FeGaGe (space group F-43m) by PBEsol → atomic volume 14.6 A^3/atom
Al₂CuSi (space group P6₃/mmc) by r2SCAN (remark: doubtful) → lowest zone-center optical phonon frequency (negative if imaginary) -92.03 1/cm
AgTlS (space group P6̄m2) by MACE-MPA-0 (machine-learned potential) → atomic volume 25.8 A^3/atom
Sr6SiGeO2 (space group Imm2) by r2SCAN → a 7.112 angstrom, lattice parameter b 10.09 angstrom, lattice constant c 7.152 angstrom, calculated density 4.262 g/cm³, average nearest-neighbour interatomic distance 2.671 angstrom, minimum first-shell coordination distance d_min of Ge 3.170 angstrom
CdLiRbO₂ (space group P3m1) by vdW-DF-cx → electron effective mass m* 0.27 m0
AuPtRhZr (space group Pmmm) by r2SCAN+SOC → E_f -0.85 eV atom⁻¹
SrCaMgAsP (space group Cmc21) by DD-RSH-CAM → calculated band gap 1.76 eV
ordered Nb₀.₇₅Ta₀.₂₅Mo (space group P4/mmm) by HSE06 → lowest zone-center optical phonon frequency (negative if imaginary) 53.54 1/cm
YHBrI (space group P63mc) by rVV10 (remark: without LO-TO splitting) → maximum zone-center phonon frequency (no LO-TO splitting) 980 1/cm
Ga₂InSb₃ (space group I4̄m2), at 2 GPa by PBEsol (remark: without LO-TO splitting) → maximum zone-center phonon frequency (no LO-TO splitting) 220 1/cm
Lu2CN2O2 (space group P63/mmc) by HLE16 → relative permittivity εr (electronic contribution, averaged over directions) 3.475, long-wavelength refractive index n∞ averaged over polarisation directions 1.864, double refraction (ne − no) 0.307
AlGeO₃ (space group P3̄1m) by HSE06+BSE → index of refraction n at a wavelength of 589 nm accounting for electron-hole attraction 1.881
Pd₃TiSc₂ (space group P2/m) by r2SCAN → density of states within about 0.4 eV of the Fermi energy 0.834 states/eV per atom
GaV₄C₂P (space group P6̄m2) by r2SCAN+D3(BJ)-ATM → calculated band gap 0.00 eV
Pd₄La₂MgLi₃ (space group C222) by optB88-vdW (remark: doubtful) → mixing energy relative to Mg₂LaPd₂ and Li₂LaPd₂ in the I4/mmm structure -9.878 meV atom⁻¹
AgZr₅ (space group P4/mmm) by PET-MAD-S 1.6 (machine-learned potential) → bulk modulus K 80 GPa
In5N4P (space group R3m), at 5 GPa by HSE06 → density of states within about 0.2 eV of the Fermi energy 0.058 states/eV per atom
Li2TlAsI6 (space group R-3), +2% uniaxial strain along [0001] by r2SCAN → atomic volume 38.6 A^3/atom
Al₂GaYN₄ (space group Pmm2) by optB88-vdW → E_f -1.46 eV atom⁻¹
SnGaMg₂ (space group I4/mmm), at the lattice parameters of Mg₂AlSn by r2SCAN → resistivity–mean free path product in the basal plane 7.331 10⁻¹⁶ Ω m², ρ0 × λ (∥ c) 9.463 10⁻¹⁶ Ω m²
TiV2S3Se3 (space group P3m1) by r2SCAN+D3(BJ) → calculated density 4.597 g/cm³, average nearest-neighbour interatomic distance 2.416 angstrom, a 3.376 angstrom, lattice constant c 17.67 angstrom, mean bond length between the V site and its 6 nearest neighbours 2.433 angstrom
MgNi (space group P4/mmm) by r2SCAN (remark: without LO-TO splitting) → maximum zone-center phonon frequency (no LO-TO splitting) 293 1/cm
ZnRh₂Ba (space group R3̄m) by LDA → density of states within about 0.2 eV of the Fermi energy 0.727 states/eV per atom, average vF 2.019 10⁵ m/s
Sc₂Te (space group P6₃mc) by r2SCAN → atomic volume 26.4 A^3/atom